clean (100) face of silicon with p(2×2)-ordered buckled dimers, band of the C-C stretch of CH3 bonded to C (one mode per cell) at the reacting site after the step Hf(NEtMe)4 → Hf(NEtMe)3* + NEtMe*, slab model with a cell area of 1.2 nm² by rev-vdW-DF2 (remark: not checked against measurements; the product may have lower forms) -> integrated IR absorption intensity per cell, polarised along the surface normal 1.4 km/mol
α-cristobalite SiO2(101) with 4.9 single silanols per nm², band of the C-H stretch of CH bonded to two C and Hf (5 modes per cell) at the reacting site before the step O-Hf(C5H5)(NMe2)2* → O-HfH(C5H5)(NMe2)* + MeN=CH2 (earlier: HfCp(NMe2)3 binds at O-H and loses NMe2 as HNMe2), 1.6 nm² cell by GGA-PBEsol (remark: not checked against measurements; rough, from few k-points) -> sum of the two in-plane components of the infrared intensity per cell 21 km/mol